First-principles data

Compound	Symmetry	Method	Result
ScRh3Al2	P-3m1	r2SCAN	field gradient Vzz (Sc) 0.01 ×10²¹ V/m²
orthorhombic Na2GaF5	Cmcm	r2SCAN shifted to the HSE06 gap	onset of direct absorption at 1 per μm 8.55 eV; computed onset above band gap 0.47 eV; onset of direct absorption at 10 per μm 8.93 eV; direct absorption at 589 nm 0.00 per μm; efficiency of an ideal solar cell 0.5 μm thick by direct absorption 0.0 %
orthorhombic Sc6Fe	Pnma	r2SCAN	states at the Fermi level per eV per atom of its element (Sc 3d) 0.72; states at the Fermi level per eV per atom of its element (Fe 3d) 0.28
tetragonal Sc6NiCu	I4/mmm	r2SCAN	electrons per atom (filled shells, Sc 3d) 1.9; band centre from the Fermi level (filled shells, Sc 3d) -1.25 eV; electrons per atom (filled shells, Ni 3d) 8.9; band centre from the Fermi level (filled shells, Ni 3d) -2.10 eV; electrons per atom (filled shells, Cu 3d) 9.7; band centre from the Fermi level (filled shells, Cu 3d) -3.54 eV
tetragonal MnHf(AsO4)2	I-4m2	r2SCAN+U	gap slope with pressure -16.9 meV/GPa; computed gap slope with log volume 2.73 eV; computed least direct gap slope with log volume 2.74 eV; log moment slope with log volume 0.05; hydrostatic bulk modulus 161 GPa
CaLaFeCrO6	Pc	r2SCAN+U	elastic constant (C44) 107 GPa; elastic constant (C55) 97.7 GPa; elastic constant (C66) 83.6 GPa; elastic constant (C15) -1.0 GPa; elastic constant (C25) 0.5 GPa; elastic constant (C35) -1.8 GPa
tetragonal Pt4CuAl3	I4/mmm	r2SCAN	interband ε2 (3 eV) 14; interband ε2 (5 eV) 5.9
monoclinic Tl2SmTbS4	P2/m	r2SCAN+rVV10	distance to the next valence band 0.73 eV